Simulation summary

Task: estimate the HSE06 result for SnSb4Se7 [P-3m1].
Answer: calculated max. energy gap near E$_{F}$ 0.305 eV and calculated electronic gap between occupied and empty levels 0.305 eV

Q: What does r2SCAN give for a neutral P antisite on the Pt site (P$_{Pt}$) in Y$_{8}$Pt$_{3}$PSe$_{4}$ [R$\bar{3}$m] (32-atom supercell)?
A: The density of states within about 0.4 eV of the Fermi energy is 0.577 states/eV per atom.

Task: estimate the HSE06 result for a neutral Ca interstitial in Ca3Sn [P63/m] (24-atom cell, Ca-rich) (remark: doubtful: it includes the strain energy of another functional's geometry).
Answer: defect formation enthalpy ΔH$_{f}$ 3.66 eV

Task: estimate the HSE06 result for Pd$_{4}$NiPt [P1].
Answer: density of states within about 0.4 eV of the Fermi energy 0.509 states/eV per atom, spin polarisation in the vicinity of the Fermi level -43.27 % and largest single-site spin moment (m$_{max}$) 1.505 μB

Q: What does r2SCAN+SOC give for CaMgY$_{2}$ (110) [P4/mmm] (10.6 Å slab)?
A: The calculated bandgap is 0.00 eV.

Q: What does mBEEF give for a neutral vacant Te site (Va$_{Te}$) in MgPd$_{5}$Te [P4/mmm] (28-atom supercell)?
A: The density of states within about 0.4 eV of the Fermi energy is 0.521 states/eV per atom.

Q: What does HSE06 give for α-sodium monouranate?
A: The formation energy per atom is -2.76 eV atom⁻¹.
In experiments on it, the formation enthalpy is -1897.7 kJ/mol (α, 298 K, recommended average of five determinations, solution calorimetry).

Task: estimate the GAM result for Cd$_{5}$S$_{2}$Te$_{3}$ (100) [Imm2] (4.4 Å slab).
Answer: calculated lowest direct band-gap energy E$_{dir}$ 2.070 eV